Computed values

MgPd2Zn in P4/mmm, No. 123 | SG4 | N(E) within ~0.4 eV of EF 0.229 states/eV per atom
W3VS6Se2 in Imm2, No. 44, neutral antisite Se on the W sublattice (next to 6 S), calculated in a cell of 24 atoms | LDA | N(E) within ~0.4 eV of EF 0.260 states/eV per atom
Sn3Ge2Si3 in Pmm2, No. 25, neutral antisite Ge on the Sn sublattice (site 2 of 3), calculated in a cell of 32 atoms | r2SCAN | average nearest-neighbor outward relaxation at the defect site -0.128 Å | maximum displacement of a host atom from its unrelaxed position 0.136 Å
Ta3NbRu2 in Amm2, No. 38 | r2SCAN (remark: doubtful: the average over energy may be far from the value at the Fermi level itself, and can even change the other way) | N(E) within ~0.4 eV of EF 0.790 states/eV per atom
Hf5NbIn2 in I4/mmm, No. 139, (100)-oriented surface, 6.5 Å thick | r2SCAN | N(E) within ~0.2 eV of EF 1.029 states/eV per atom
Al2WO6 in P-31m, No. 162, neutral vacant Al site, calculated in a cell of 27 atoms | r2SCAN | total spin magnetic moment of the cell 3 Bohr magnetons | highest spin magnetic moment among all atomic sites 0.444 Bohr magnetons
Zr2Ni2Li in P4/mbm, No. 127 | r2SCAN | N(E) within ~0.4 eV of EF 0.714 states/eV per atom
RuIr in P-3m1, No. 164 | WC (remark: doubtful: it includes the strain energy of another functional's geometry) | heat of formation -0.02 eV per atom
FeRh2Al8, (001)-oriented film, thickness ≈ 11 Å, indices referred to the ordered cell, Ga substituted for the outermost Al | r2SCAN | magnetic moment per atom 0.09 μB/atom
FeIr3Zn2 in Cmmm | r2SCAN | N(E) within ~0.4 eV of EF 0.508 states/eV per atom | spin polarization near the Fermi level 23.36 % | highest spin magnetic moment among all atomic sites 3.389 Bohr magnetons
CrMn2Ni in Fm-3m, No. 225 | MEAM (force field) | V/N 11.9 Å3/atom
KV3Sb5 in P6/mmm | HSE06 | N(E) within ~0.4 eV of EF 0.444 states/eV per atom
BiIn3Se6 in P2_1/m, No. 11 | MACE-MPA-0+D3(BJ) (machine-learned potential) | bulk modulus 31 GPa
ScPd2Cu in P4/mmm, No. 123, Cd substituting for Pd, 1 out of 16 | r2SCAN | N(E) within ~0.4 eV of EF 0.471 states/eV per atom
KAg3ZrSe4 in P-43m, No. 215 | B3LYP | V/N 32.6 Å3/atom
In2Al4As3Sb3 in Cm, No. 8 | LDA (remark: doubtful: it includes the strain energy of another functional's geometry) | heat of formation -0.21 eV per atom
Sc8P3Te3S in R-3m, No. 166, neutral vacant Sc site (5-fold site), 30-atom host supercell, chemical potentials taken from the elemental phases | PET-MAD-S 1.6 (machine-learned potential) | formation energy 2.05 eV
Cs2PdS2 in Immm, No. 71, P substituting for S, 1 out of 14 | r2SCAN+D3(BJ)-ATM | substitution energy 1.81 eV
MgCdZnO3 in P2/m, No. 10, Ga substituting for Zn (site 2 of 2), 25% Ga substitution | mTASK | theoretical widest band gap in the vicinity of the Fermi level 1.608 eV | theoretical energy gap between occupied and unoccupied states 0.000 eV
MnRuP4 in P2/m, No. 10 | PBEsol | magnetic moment per atom 0.16 μB/atom
Ba5Sr2Ca5 in C2/m, No. 12, neutral antisite Ca on the Ba sublattice (next to 2 Ba, 8 Ca and 4 Sr), calculated in a cell of 36 atoms | HSE06 | N(E) within ~0.4 eV of EF 1.215 states/eV per atom
silver mercuric iodide (Ag2HgI4) in I-42m, No. 121, (101)-oriented surface, 17.0 Å thick | HSE06 | E_vac − E_VBM 6.59 eV
Zr2Ta2Rh in I4/mmm, No. 139, (101)-oriented surface, 6.5 Å thick | r2SCAN | average nearest-neighbor distance 2.636 Å | vertical distance between the film's topmost and bottommost nuclei 5.387 Å | separation of the closest pair of atoms 2.511 Å
Ca2RuIrSn4 in Amm2, No. 38, Hf substituting for Ca (next to 3 Ir and 10 Sn), 1 out of 8 | PBEsol | N(E) within ~0.4 eV of EF 0.450 states/eV per atom
Ba5As2 in C2/c, No. 15, Sr substituting for Ba (4-fold site), 10% Sr substitution | PBEsol | N(E) within ~0.4 eV of EF 0.963 states/eV per atom
Fe2CoPdNi2 in C2/m, No. 12, (100)-oriented surface, 11.3 Å thick | r2SCAN | electron work function 4.22 eV
Ba2NiBiO6 in I4/mmm, No. 139 | r2SCAN | V/N 13.7 Å3/atom
Ba2ZnSn in P2_1/m, No. 11, Sb substituting for Sn, 1 out of 8 | r2SCAN+SOC (remark: doubtful: it includes the strain energy of another functional's geometry) | substitution energy -0.90 eV
PdAuIn4 in P4/mmm, No. 123, (101)-oriented surface, 3.7 Å thick | r2SCAN | surface energy σ 0.67 J m⁻²
Nb3WS8 in Cm | rVV10 | a-axis lattice constant 5.770 Å | lattice parameter b 3.332 Å | lattice constant c 24.46 Å
La2AuGe in Fm-3m, No. 225, (110)-oriented surface, 7.9 Å thick | HSE06 | theoretical Eg 0.00 eV
RuPt in P4/mmm, No. 123 | r2SCAN+rVV10 (remark: doubtful: it includes the strain energy of another functional's geometry) | heat of formation 0.08 eV per atom